First-principles data

- TmTb2Co7B2 (No. 194): PBE E_f -0.3 eV atom⁻¹
- RbAu4In6 (No. 187): r²SCAN+D4 (remark: doubtful: it includes the strain energy of another functional's geometry) E_f -0.3 eV atom⁻¹
- ordered PtSSe0.25Te0.75 (No. 160): PET-MAD-S 1.6 (machine-learned potential) E_f -0.4 eV atom⁻¹
- NbWAl6 (No. 123): PET-MAD-S 1.6 (machine-learned potential) E_f -0.3 eV atom⁻¹
- AlVO4 (No. 113): PBE E_f -2.4 eV atom⁻¹
- ordered Zr0.5Ti0.5Ge (No. 38): PET-MAD-S 1.6 (machine-learned potential) E_f -0.5 eV atom⁻¹
- ordered Sr0.5Ca0.5HfO3 (No. 44): LDA E_f -3.8 eV atom⁻¹
- Cd3S2Se (P-3m1): MACE-MPA-0+D3(BJ) (machine-learned potential) E_f -0.6 eV atom⁻¹
- MnFePtNi (P4mm): PBE (remark: doubtful: it includes the strain energy of another functional's geometry) E_f -0.1 eV atom⁻¹
- Mn2Ag4GaPb (No. 166): WC (remark: doubtful: it includes the strain energy of another functional's geometry) E_f 0.2 eV atom⁻¹
- Er2FeGa8 (No. 123): PBE E_f -0.4 eV atom⁻¹
- Li2AgAl (No. 225): vdW-DF2 E_f -0.2 eV atom⁻¹
- SnMoS4 (P3m1): SevenNet-0 (machine-learned potential) (remark: doubtful: it includes the strain energy of another functional's geometry) E_f -0.5 eV atom⁻¹
- LuCu4Al8 (No. 139): PBE E_f -0.3 eV atom⁻¹
- WTiC (No. 33): PBE E_f -0.5 eV atom⁻¹
- MnTi2SnO6 (No. 146): LDA (remark: doubtful: it includes the strain energy of another functional's geometry) E_f -2.6 eV atom⁻¹